r2SCAN meta-GGA gives SnTe$_3$ in P4/nmm, #129 (lattice parameters set to PbTe$_3$ values) an avg. NN distance r$_{NN}$ of 3.131 Å and an average nearest-neighbor distance at the 6-coordinate Sn site of 3.176 Å.
r2SCAN meta-GGA gives BaGe$_3$O$_4$ in P$\bar{6}$2c, #190 (+2.4% biaxial (10$\bar{1}$0) strain at constant perpendicular cell length) an avg. NN distance r$_{NN}$ of 2.032 Å, a shortest Ba–neighbor distance in the first coordination shell of 2.773 Å and a maximum distance from Ba to its first-shell neighbors of 2.920 Å.